Q: What does HSE06 give for the MoNiSi(100) surface (space group Pnma, No. 62) (slab thickness = 11.9 Å)?
A: The density of states within about 0.2 eV of the Fermi level is 0.408 states/eV per atom.

Q: What does HISS give for Ta5Mn4Fe (space group P4/mmm, No. 123) (remark: doubtful)?
A: The density of states within about 0.2 eV of the Fermi level is 0.216 states/eV per atom.

Task: estimate the SG4 result for the Co4AgAl5(110) surface (space group P4/mmm, No. 123) (slab thickness = 8.0 Å).
Answer: density of states within about 0.2 eV of the Fermi level 0.624 states/eV per atom

Task: estimate the mTASK result for ZrTa2Fe3 (space group P4/mmm, No. 123).
Answer: density of states within about 0.2 eV of the Fermi level 0.580 states/eV per atom, spin polarisation near the Fermi level -4.54 % and largest spin moment on one atom 2.474 μB

Task: estimate the HSE06 result for the ScAuAg(110) surface (space group P4/mmm, No. 123) (slab thickness = 7.4 Å).
Answer: density of states within about 0.2 eV of the Fermi level 0.540 states/eV per atom

Task: estimate the r²SCAN result for rutile-type IrO2.
Answer: density of states within about 0.2 eV of the Fermi level 0.479 states/eV per atom

Q: What does PBEsol give for HfTiTa2Ge2 (space group I4mm)?
A: The density of states within about 0.2 eV of the Fermi level is 0.491 states/eV per atom, the shear modulus (Hill average) is 55.19 GPa, the Young's modulus (Hill average) is 148.8 GPa, the elastic constant C11 is 200.8 GPa, the elastic constant C12 is 185.3 GPa and the elastic constant C13 is 91.37 GPa.

Task: estimate the HSE06 result for the Pd5Se(010) surface (space group C2/m, No. 12) (slab thickness = 8.7 Å).
Answer: density of states within about 0.2 eV of the Fermi level 0.538 states/eV per atom

Q: What does HSE06 give for the MnFe2PdNi2(110) surface (space group P4mm, No. 99) (slab thickness = 7.4 Å)?
A: The density of states within about 0.2 eV of the Fermi level is 0.256 states/eV per atom, the spin polarisation near the Fermi level is -14.32 % and the largest spin moment on one atom is 4.372 μB.

Task: estimate the r2SCAN+SOC result for Ta2Al3 (space group Fdd2, No. 43).
Answer: density of states within about 0.2 eV of the Fermi level 0.551 states/eV per atom

Task: estimate the vdW-DF2 result for the La2AsTe(110) surface (space group P4/mmm, No. 123) (slab thickness = 6.3 Å).
Answer: density of states within about 0.2 eV of the Fermi level 0.596 states/eV per atom

Task: estimate the SG4 result for TaNiB (space group Cmcm, No. 63).
Answer: density of states within about 0.2 eV of the Fermi level 0.340 states/eV per atom

Q: What does HSE06 give for the (100) surface of YPd2Ge2 (space group I4/mmm) (4.2 Å film) (remark: doubtful)?
A: The density of states within about 0.2 eV of the Fermi level is 0.484 states/eV per atom.

Q: What does rMS-RPBEl give for a (110)-oriented slab of TiAg2Al (around 8 angstroms thick, outermost titanium swapped out for tungsten) (remark: doubtful)?
A: The density of states within about 0.2 eV of the Fermi level is 0.791 states/eV per atom.

Q: What does WC give for TiRuCoGe (space group F-43m, No. 216)?
A: The density of states within about 0.2 eV of the Fermi level is 0.512 states/eV per atom, the mean Fermi velocity is 2.444 10⁵ m/s, the spin polarisation near the Fermi level is 80.36 % and the largest spin moment on one atom is 0.785 μB.

Task: estimate the HSE06 result for the Mo2Ru4CuAl(11-20) surface (space group R-3m, No. 166) (slab thickness = 8.5 Å).
Answer: density of states within about 0.2 eV of the Fermi level 0.449 states/eV per atom

Q: What does HISS give for MoRu2Ni2 (space group I4mm, No. 107)?
A: The density of states within about 0.2 eV of the Fermi level is 0.744 states/eV per atom.

Task: estimate the HSE06 result for the Rh2Pd(100) surface (space group I4/mmm, No. 139) (slab thickness = 4.0 Å) (remark: doubtful: the k-mesh, or the interpolation on it, may be too coarse).
Answer: density of states within about 0.2 eV of the Fermi level 0.778 states/eV per atom

Q: What does r²SCAN give for the W4Cr5(110) surface (space group I4/mmm, No. 139) (slab thickness = 12.6 Å)?
A: The density of states within about 0.2 eV of the Fermi level is 0.714 states/eV per atom.

Q: What does HSE12s give for the (101) surface of Ti4VGe3 (space group I4/mcm) (11.1 Å film)?
A: The density of states within about 0.2 eV of the Fermi level is 0.503 states/eV per atom.

Task: estimate the HSE03 result for the NiAl2(100) surface (space group I4/mmm, No. 139) (slab thickness = 10.0 Å).
Answer: density of states within about 0.2 eV of the Fermi level 0.466 states/eV per atom

Task: estimate the r2SCAN+rVV10 result for the (0001) surface of TaNi3 (space group R-3m) (6.4 Å film).
Answer: density of states within about 0.2 eV of the Fermi level 0.639 states/eV per atom

Task: estimate the PBEsol result for the Mg3Y3RhPd2(10-10) surface (space group P-62m, No. 189) (slab thickness = 19.0 Å).
Answer: density of states within about 0.2 eV of the Fermi level 0.726 states/eV per atom

Q: What does r²SCAN give for a (010) film of PdNiSn (about 9 Å thick (on the ordered crystal's own axes), with Cu for the outermost Pd)?
A: The density of states within about 0.2 eV of the Fermi level is 0.454 states/eV per atom.